Simulation summary

## 4H-SiC, As–vacancy complex (As_Si–V_Si), 4H polytype, charge -2, spin 1/2, on the quasi-cubic site of Si and the quasi-cubic site of Si, about C1 symmetry, nucleus: C with 3 Si at 1.78 Å, 3.38 Å from the atom with the most spin
PBEsol on HSE06 geometries results
carbon-13 contact hyperfine coupling: 28.5 MHz
¹³C anisotropic hyperfine parameter b (A∥ = a + 2b): 16.7 MHz
local spin population from Voronoi analysis: 0.188 electrons